DFT results

NiAs-type AlAs [P63/mmc], S replacing As, 8.33% S / N12 / density of states within about 0.4 eV of the Fermi level 0.141 states/eV per atom
MgPd7As2Te2 [I4/mmm], neutral Te-on-Pd antisite (6-fold site), 24-atom cell / r2SCAN / density of states within about 0.4 eV of the Fermi level 0.381 states/eV per atom
Ba2Ti5O9 (barium titanium oxide) [P4/mmm], neutral O vacancy (site 3 of 4), 32-atom cell / r2SCAN / density of states within about 0.4 eV of the Fermi level 0.360 states/eV per atom
Nb5Si3 [Fmmm], V substituting for Nb (4-fold site), 1 in 20 / HISS / density of states within about 0.4 eV of the Fermi level 0.306 states/eV per atom
CrIn2S2Se2 [Imma] / PBEsol / density of states within about 0.4 eV of the Fermi level 0.343 states/eV per atom / spin polarisation near the Fermi level -8.46 % / largest spin moment on one atom 2.824 μB / energy of mixing from CrIn2Se4 and CrIn2S4 in the Imma structure -0.800 meV/atom
Co2NiCuAl4 [Amm2] / LDA / density of states within about 0.4 eV of the Fermi level 0.494 states/eV per atom
Ta-Ru compound Ta3Ru [Pm-3n], neutral N at an interstitial site, 32-atom cell / r2SCAN / density of states within about 0.4 eV of the Fermi level 0.557 states/eV per atom
Sc-Zr-Ru-Ir compound ScZrRuIr [F-43m], W replacing Sc, 1 in 8 / AM05 / density of states within about 0.4 eV of the Fermi level 0.621 states/eV per atom
TiAlCu3 [R3m] / r2SCAN / density of states within about 0.4 eV of the Fermi level 0.530 states/eV per atom / spin polarisation near the Fermi level 26.88 % / largest spin moment on one atom 0.314 μB
As16AuCa8Mg4Pd11 [I-4m2] / r2SCAN+SOC / density of states within about 0.4 eV of the Fermi level 0.342 states/eV per atom
CHf4N4Ti [I4/m], neutral C self-interstitial, 30-atom cell / r2SCAN+SOC / density of states within about 0.4 eV of the Fermi level 0.314 states/eV per atom
Ta4ZnGaC2 (tantalum zinc gallium carbide) [P-6m2] / HSE06 / density of states within about 0.4 eV of the Fermi level 0.302 states/eV per atom
W-Ru compound WRu12 [Im-3], Au replacing Ru, 1 in 24 / HISS / density of states within about 0.4 eV of the Fermi level 0.758 states/eV per atom
Cr12Pd3Rh [Fm-3] / r2SCAN / density of states within about 0.4 eV of the Fermi level 1.252 states/eV per atom / energy of mixing from Cr3Rh and Cr3Pd in the Pm-3n structure -2.541 meV/atom
WO2 [Fm-3m], In substituting for W, 1 in 8 / r2SCAN+SOC / density of states within about 0.4 eV of the Fermi level 1.038 states/eV per atom
Zr-Nb-Co compound Zr3NbCo8 [Cm] / PBEsol (remark: doubtful: the average over energy may be far from the value at the Fermi level itself, and can even change the other way) / density of states within about 0.4 eV of the Fermi level 1.297 states/eV per atom
Co-Cu compound Co3Cu5 [Fmmm] / r2SCAN / density of states within about 0.4 eV of the Fermi level 0.616 states/eV per atom / spin polarisation near the Fermi level -55.67 % / largest spin moment on one atom 1.904 μB
CHfNTi [P4/mmm] / PBEsol / density of states within about 0.4 eV of the Fermi level 0.283 states/eV per atom
Mo-Al compound Mo5Al3 [I4/mcm] / vdW-DF3-opt2 / density of states within about 0.4 eV of the Fermi level 0.614 states/eV per atom
A15 Nb3Rh / MS0 / density of states within about 0.4 eV of the Fermi level 0.829 states/eV per atom
Ba-Zn-Ga compound Ba3Zn4Ga2 [C2/m] / PBEsol (remark: doubtful: the cells may differ in a second way, such as a distortion that only some of them made, so their differences needn't come from the stated change) / density of states within about 0.4 eV of the Fermi level 0.858 states/eV per atom
Mn3Ge (manganese germanide) [P63/mmc] / WC / density of states within about 0.4 eV of the Fermi level 1.139 states/eV per atom / spin polarisation near the Fermi level 27.87 % / largest spin moment on one atom 1.624 μB [lab value: ordered moment = 2 μB (hexagonal, for Mn, neutron diffraction)]
L12 Pt3In [Pm-3m], Bi substituting for In, 1 in 8 / PBEsol / density of states within about 0.4 eV of the Fermi level 0.625 states/eV per atom
HfS3SnTe [P3m1] / r2SCAN+D3(BJ)+SOC (remark: doubtful) / density of states within about 0.4 eV of the Fermi level 0.226 states/eV per atom
Ca-Mg-Ag compound Ca3MgAg2 [P4/mmm], neutral Mg vacancy, 24-atom cell / PBEsol / density of states within about 0.4 eV of the Fermi level 0.704 states/eV per atom
Mo3Pb [Pm-3n] / PBEsol / density of states within about 0.4 eV of the Fermi level 0.631 states/eV per atom
Sn5SiGe6 [P1], neutral Ge-on-Sn antisite (next to 1 Ge, 2 Si and 1 Sn), 24-atom cell / HSE06 / density of states within about 0.4 eV of the Fermi level 0.053 states/eV per atom
Sr-Ag-Ga compound SrAg3Ga9 [P-1] / LDA / density of states within about 0.4 eV of the Fermi level 0.344 states/eV per atom
BaCuSn [P-6m2], neutral Sn interstitial, 24-atom cell / BEEF-vdW / density of states within about 0.4 eV of the Fermi level 0.586 states/eV per atom
Ba-Mg-Sn-Bi compound Ba2Mg4Sn3Bi [P-4m2], neutral Mg vacancy (site 2 of 3), 30-atom cell / r2SCAN (remark: doubtful) / density of states within about 0.4 eV of the Fermi level 0.304 states/eV per atom
Co16Ni2P9 [Cm], middle pair / r2SCAN / density of states within about 0.4 eV of the Fermi level 0.538 states/eV per atom / spin polarisation near the Fermi level -44.34 % / net spin moment of the cell 8.32 μB / largest spin moment on one atom 1.490 μB / interaction energy of the pair (negative for attraction) 0.013 eV
TiMo2SiC4 [P3m1], neutral C vacancy (next to 1 Mo and 3 Ti), 32-atom cell / EV93 (remark: doubtful: the cell, or its vacuum, may be too small for this result) / density of states within about 0.4 eV of the Fermi level 0.289 states/eV per atom